HSE06 on r2SCAN geometries run on germanium (space group Fd-3m), Se on Ge's site at the 90° Shockley partial, Burgers vector 1/6⟨112⟩, line along ⟨110⟩, glide plane (111), core structure: glide set, with the double-period reconstruction, one defect per 16.1 Å of line (remark: not checked against measurements; an electronic state is unsure) finished: most stable charge state at the dislocation core with the Fermi level at mid-gap = 0.00 e, ground-state charge of the defect in bulk material away from the dislocation, E_F at the middle of the band gap = 1 e, (0/-1) transition level above the bulk valence band maximum for the defect at the dislocation core = 0.54 eV, bulk defect level (+2/+1) above E_v = 0.35 eV, bulk defect level (+1/0) above E_v = 0.64 eV
rev-vdW-DF2 run on Q³ α-cristobalite SiO2(101) surface (4.9 SiOH nm⁻²), band of the Si-O stretch of OH bonded to Si (mixed with the bend of OH bonded to Si; motion of the slab's own bonds; the lower in wavenumber of 2 such; one mode per cell) at the reacting site before the step O-MoCl4* + SiH4 → O-MoHCl3* + SiH3Cl (earlier: MoCl5 binds at O-H and loses Cl as HCl), 1.6 nm² cell finished: mean length of the bonds involved in the stretch = 1.638 Å
r2SCAN on HSE06 geometries run on zinc-blende GaAs (space group F-43m), S on As's site next to a vacancy of Ga, charge 0, spin 1, about Cs symmetry, nucleus: As with 3 Ga at 2.44 to 2.47 Å, 3.61 Å from the atom with the most spin (remark: the ground state is unsure) finished: quadrupole coupling constant e²qQ/h of ⁷⁵As = 42.2 MHz, Voronoi spin population of the atom = 0.253 electrons
HSE06 on r2SCAN geometries run on P-4m2 InAlP2 with 6.8×10²⁰ Si atoms/cm³ occupying 6.25% of the Al positions, ordered alloy, periodic array of neutral dopants, at the undoped r2SCAN lattice, no spin-orbit coupling (remark: this method missed its lab check; the sampled k-points may miss some valleys) finished: conductivity effective mass of the undoped host with an equal electron concentration in jellium = 0.415 m_0, unscreened plasma frequency of the undoped host with the same number of electrons in a jellium background = 1.50 eV
LAK on r2SCAN geometries run on substitutionally Mo-doped MgZnO2 (Pmc21), Mo_Zn on 3.12% of the Zn sites, 6.6×10²⁰ cm⁻³, ordered alloy, periodic array of neutral dopants, at the undoped r2SCAN lattice, site symmetry 1, no spin-orbit coupling (remark: not checked against measurements; another form is close in energy, and other methods may prefer it) finished: dopant-induced energy shift of the lowest level arising from conduction-band-edge splitting in the majority-spin channel = -0.338 eV, spectral weight (lowest level of the split CB edge, majority spin) = 20 %, change in energy on doping of the second-lowest component of the split majority-spin conduction band edge = 0.051 eV, majority-spin spectral weight of the second-lowest level of the split bottom of the conduction band = 78 %
r2SCAN run on amorphous In-Ga-Zn-O (In:Ga:Zn = 5:1:3), O atom (bonded to 2 In and 2 Zn; 2.65 Å from the defect) at interstitial H (charge -1; as H on metal; nearest metals In at 2.0 Å, In at 2.0 Å, Zn at 2.6 Å, Zn at 3.0 Å and Ga at 3.2 Å) (remark: such values missed their lab check; a learned potential made the glass; usually not the lowest form at this charge) finished: C_Q (e²qQ/h) of ¹⁷O = -0.79 MHz, asymmetry η_Q of the quadrupole coupling tensor = 0.85
r2SCAN run on a-In-Ga-O (cation ratio In:Ga = 1:1), In atom (bonded to 5 O and 1 H; to 6 O without the defect; 1.99 Å from the defect) at an O vacancy holding one H (charge +1; as H on metal; the missing O was bonded to 3 In and 1 Ga; nearest metals In at 2.5 Å, In at 2.5 Å, In at 2.7 Å, Ga at 2.7 Å and In at 3.0 Å) (remark: such values missed their lab check, which had only other elements; a learned potential made the glass; includes a lasting rearrangement of the glass) finished: ¹¹⁵In nuclear quadrupole coupling constant (C_Q) = -207 MHz, asymmetry η_Q of the quadrupole coupling tensor = 0.18
r2SCAN+rVV10//rev-vdW-DF2 run on formation of SiCl3* and H* from SiHCl3* on the Co/Si-terminated CoSi(100) slab at an initial coverage of 13.7 Si* per nm², 1.17 nm² cell (remark: the same calculation in rev-vdW-DF2 missed its lab check on clean surfaces' barriers; the slab's lower magnetic state isn't used) finished: forward activation barrier from the adsorbed reactant = 0.77 eV, E_TS − E(gas-phase reactant) = 0.33 eV
r2SCAN on HSE06 geometries run on beta-silicon nitride, magnesium-hafnium pair (Mg_Si–Hf_Si), charge -1, spin 1/2, about Cs symmetry, nucleus: N with 1 Si at 1.69 Å, 1 Hf at 1.98 Å and 1 Mg at 2.01 Å, with the most spin (remark: in a test radical the isotropic part was over 25% off the all-electron value) finished: isotropic ¹⁴N hfcc = 38.0 MHz, nitrogen-14 anisotropic hyperfine parameter (A∥ − a)/2 = 33.2 MHz
optB88-vdW on rev-vdW-DF2 geometries run on bare Ir(111), ordered monolayer of the thiol C11H24OS (R-SH → RS* + ½ H2, R = 11-hydroxyundecyl), 5.24 molecules per nm², 1 per cell (remark: this kind of calculation missed its lab check; such changes were mostly too negative; noisy by about 0.05 eV) finished: work function change upon coating = -2.05 eV
r2SCAN run on monoclinic hafnium dioxide, hydrogen-calcium pair (H_i–Ca_Hf), net spin 1 μB at charge 0 and 0 μB at charge -1 (remark: one charge is never the lowest (negative U); the host also self-traps holes; from an extrapolated curve; such barriers missed their lab check, and real ones can be far lower) finished: height of the crossing point above the initial-state minimum in the configuration coordinate diagram, hole capture at q = -1 = 0.17 eV, E_b (Marcus), hole capture, q = -1 = 0.20 eV
r2SCAN+rVV10 run on a 5-atom Nb cluster on bare GaN(10-10), unreacted with the surface (remark: this method missed its lab check; a larger cell may hold a lower, longer shape; the program warned about an electronic state) finished: ΔE(upright or heaped − flat-lying) = 0.92 eV
RPBE run on Re grain-boundary diffusion in the (11-21)[1-100] symmetric tilt GB of HCP Ru (remark: the same calculation in r2SCAN missed its lab check) finished: diffusion activation energy along [1-100], including any defect formation = 3.16 eV, diffusion activation energy along [11-2-6], including any defect formation = 3.20 eV, activation energy in the easiest direction minus the bulk value = -1.79 eV, E_a,gb(min) − E_a,bulk + ΔE_seg = -1.83 eV
HISS + transition-state theory with r2SCAN prefactors run on H at an interstitial site in amorphous In-Ga-Zn oxide (In:Ga:Zn = 10:1:1 at. ratio), 177-atom sample no. 4 (remark: a learned potential made the glass; the activation energy is too high, to judge by measurements) finished: lg(D / cm² s⁻¹) at 100 °C for q = +1 = -22.3, lg(D / cm² s⁻¹) at 200 °C for q = +1 = -18.2, lg(D / cm² s⁻¹) at 300 °C for q = +1 = -15.4
harmonic transition-state theory on rev-vdW-DF2 run on fragmentation of adsorbed Ni(PF3)3 into Ni(PF3)2 and PF3 adspecies on Al-terminated Ni2Al3(10-11) (remark: this method missed its lab check on barriers; no saddle was found on the path) finished: log10 of the forward rate constant in s⁻¹ at 200 °C = 12.8, log10 of the forward rate constant in s⁻¹ at 300 °C = 12.9, log10 of the forward rate constant in s⁻¹ at 400 °C = 13.0
PBEsol run on single silver adatom on copper (111) subjected to 3% in-plane biaxial compression (remark: the same calculation in r2SCAN+rVV10 missed its lab check on metal adatoms) finished: adatom adsorption energy, E_ads = E(slab+atom) − E(slab) − E(atom) = -2.608 eV
PBEsol run on indium(III) nitride (space group P63mc), wurtzite structure, in shear on (0001) along [1-100], other stresses relaxed finished: Cauchy shear stress at 38.5% shear strain = 9.39 GPa
r2SCAN with half a core hole run on amorphous In-Ga-Zn oxide (In:Ga:Zn = 3:2:1), O atom (neighbours Ga at 1.88 Å (which has 4 O), Ga at 2.01 Å (5 O), In at 2.13 Å (5 O), In at 2.45 Å (5 O); 3.39 Å from the defect) at an O vacancy (charge 0; the missing O was bonded to 1 In, 1 Ga and 2 Zn; nearest metals In at 1.7 Å, Zn at 1.9 Å, Zn at 2.2 Å, Ga at 2.6 Å and In at 3.6 Å), 1 eV broadening, energy scale calibrated to ZnO's measured peak (remark: not checked against measurements; a learned potential made the glass; includes a lasting rearrangement of the glass) finished: cross section at the 1st of 4 maxima in the O K-edge NEXAFS spectrum = 1.16 Mb, maximum cross-section σ_max of O K-edge absorption peak 2 of 4 = 0.88 Mb, maximum cross-section of the 3rd of 4 peaks in the O K-edge absorption spectrum = 1.19 Mb, σ_abs at the 4th of 4 O K-edge maxima = 0.41 Mb
r2SCAN-D4//ωB97X-D3(BJ) run on gas-phase abstraction MoH2(EtCp)2 + H → MoH2(cyclo[C(CHCH3)CHCHCHCH])(EtCp) + H2 (remark: the same calculation in ωB97M-V missed its lab check on activation energies) finished: Δ‡H at 298 K (doublet PES, referenced to separated reactants) = -6.7 kJ mol⁻¹
r2SCAN+rVV10 run on amorphous HfAl2O5, reaction Hf-O + NH3 → Hf-NH2 + H-O of one molecule with one Hf-O bond, at one 2.07 Å bond picked as typical, with the attacked Hf bonded to 7 O, and the leaving O to 1 Al and 2 Hf at angles of 109° and 114° to the bond, in the product (remark: a learned potential made the glass; other bonds change too; the molecule splits at another bond first; the attacked bond doesn't fully break) finished: d(Hf–O) between the attacked and leaving atoms = 2.47 Å, Hf–N distance (attacked atom to the molecule's N) = 2.15 Å, distance between the attacking molecule's nitrogen and the transferring hydrogen = 1.63 Å, distance of the transferred hydrogen atom from the leaving oxygen atom = 1.01 Å
BEEF-vdW on rev-vdW-DF2 geometries run on (111) face of bare aluminum, ordered monolayer of the amine C10H6F17N (R-NH2 → RNH2*, R = 1H,1H,2H,2H-perfluorodecyl), 2.9 molecules per nm², 1 per cell (remark: not checked against measurements; a thicker slab binds a little more weakly) finished: average reaction energy per adsorbate (uncoated surface and gas as reference, negative = favourable) = -1.18 eV
HSE06 on r2SCAN geometries run on P-4m2 GaAlAs2 with 6.8×10²⁰ Se atoms/cm³ occupying 3.12% of the As positions, ordered alloy, periodic array of neutral dopants, at the undoped r2SCAN lattice, no spin-orbit coupling (remark: not checked against measurements) finished: dopant-induced shift of the lowest CBM sublevel = -0.192 eV, spectral weight of the lowest level of the split conduction band edge = 32 %, E(2nd-lowest split CBM level, doped) − E_CBM(undoped) = -0.035 eV, spectral weight of the second-lowest CBM-derived level = 63 %
r2SCAN with HSE06 band edges run on ordered Ga0.875Al0.125As (space group F-43m), beryllium-for-gallium substitution, an ordered alloy, on the 4a site with 4 As neighbours at a mean 2.46 Å (remark: this method missed its lab check) finished: highest stable charge q = 0.00 e, minimum stable charge q_min = -1 e
r2SCAN+rVV10 run on Si(100)-(2×1)-H phase with all dimers doubly occupied as H–Si–Si–H, band of the O-C stretch of CH3 bonded to O (the lower in wavenumber of 2 such; one mode per cell) at the reacting site after the step Si-H* + Hf(OMe)4 → Si-Hf(OMe)3* + MeOH, 1.2 nm² cell (remark: the product may have lower forms) finished: harmonic wavenumber = 1164 cm⁻¹, ν̃_harm with H replaced by ²H = 1164 cm⁻¹
r2SCAN on r2SCAN+rVV10 geometries run on clean (110) surface of tungsten, C atom (bonded to H and 2 C, and to W of the surface; C-C 1.44 to 1.47 Å, C-surface W 2.19 Å; one of 2 alike) of intact adsorbed benzaldehyde, coverage 0.88 per nm² finished: ground-state Bader charge of C = -0.14 e, final-state Bader charge of C, including the core-hole charge = -1.26 e, adsorbate Bader electron gain in the core-hole state (overstates charge transfer) = 0.86
r2SCAN run on N diffusion along the Σ3(111)[1-10] symmetric tilt GB in bcc Ta (remark: this method missed its lab check) finished: activation energy for migration of interstitial N along [1-10] = 2.45 eV, activation energy for migration of interstitial N along [11-2] = 2.45 eV
r2SCAN+rVV10//rev-vdW-DF2 run on reaction Rh(EtCp)(CO)2* → Rh(CO)2* + (EtCp)* on Rh(111) precovered with 10.2 H per nm², 1.57 nm² cell (remark: the same calculation in rev-vdW-DF2 missed its lab check on clean surfaces' barriers; DFT didn't follow the whole path; the slab's lower magnetic state isn't used) finished: forward activation barrier from the adsorbed reactant = 0.79 eV, E_TS − E(gas-phase reactant) = -2.84 eV, ΔE_TS relative to the clean surface (gas-phase reference for both) = 0.83 eV
TASK on r2SCAN+rVV10 geometries run on shorted FeCAP made of (111)-oriented Pca21 Hf0.5Zr0.5O2 and Ru(0001) electrodes, 6 cation planes thick, ordered alloy, hcp Ru strained to fit the film, abrupt single-domain model, polarization counted from cubic fluorite, with Zr in place of all the outermost cations at its top interface (remark: not checked against measurements; such voltages were far off in lab checks, mostly with the wrong sign) finished: built-in potential V_bi (n-type Schottky barrier at the top electrode minus that at the bottom, at D = 0) = 0.03 V
PBEsol run on Mg-Si co-doped wurtzite AlN with 8.33% Mg and 8.33% Si on the cation sites, (0001) film at +2% biaxial strain, one quasi-random Al40Mg4Si4N48 cell, uniform polarization reversal through the layered hexagonal structure (remark: not checked against measurements) finished: polarization reversal barrier = 242.2 meV per formula unit, relative energy of the reversed state (initial state = 0, dopants not redistributed) = 2.1 meV per formula unit, P_sp (half the switching charge along c) = 124.3 μC/cm²
rev-vdW-DF2 run on outward migration of hydrogen at the Si/Ti-terminated (210) surface of TiSi, axes b < c < a, 1.0 H atoms/nm², from its most stable site up to 2.15 Å deep to that on the surface (remark: not checked against measurements) finished: overall activation energy (no ZPE) = 0.41 eV, shift in activation energy due to zero-point vibrations = 0 eV, attempt frequency at 300 °C = 9.9e+12 s⁻¹
r2SCAN run on a-Ga-Zn-O (cation ratio Ga:Zn = 1:2), Zn atom (neighbours O at 1.90, 1.96 and 2.05 Å; H at 1.68 Å; nearest metal Zn at 2.79 Å; 1.68 Å from the defect) at an O vacancy holding two H (charge +2; as one H on metal and a hydroxyl; the missing O was bonded to 4 Zn; nearest metals Zn at 1.8 Å, Zn at 1.9 Å, Zn at 2.1 Å, Zn at 2.4 Å and Zn at 3.4 Å) (remark: not checked against measurements; a learned potential made the glass; without the cell's charged background, about 0.2 eV higher per unit of positive charge; with the core hole its sign may differ) finished: initial-state chemical shift of the Zn 1s binding energy from its mean in the defect-free film = 0.78 eV, defect-induced initial-state shift in the Zn 1s binding energy of the same atom = 0.72 eV
PBE0-D3(BJ) on r2SCAN+rVV10 geometries run on amorphous-phase GeSe2, reaction Ge-Se + H2S → Ge-SH + H-Se of one molecule with one Ge-Se bond, at one 2.44 Å bond picked for a low transition state, with the attacked Ge bonded to 2 Se, and the leaving Se to 2 Ge at an angle of 94° to the bond (remark: not checked against measurements; a learned potential made the glass) finished: pre-reaction complex (PRC) formation energy from the free gas molecule and the empty glass host = -0.30 eV